Simulation summary

anatase-phase TiO2 (space group I41/amd) with 6.25% of the Ti atoms replaced by Zr (1.8×10²¹ cm⁻³), periodically repeated neutral impurity with -42m point symmetry, at the pure host's r2SCAN lattice constants
functional: r2SCAN meta-GGA
remark: not checked against measurements
mean nearest-neighbor distance of Zr: 2.049 Å
shortest nearest-neighbor distance of Zr: 2.017 Å
longest nearest-neighbor distance of Zr: 2.113 Å
displacement of Zr from the lattice site: 0.00 Å
mean nearest-neighbor distance of the replaced atom in the undoped host: 1.951 Å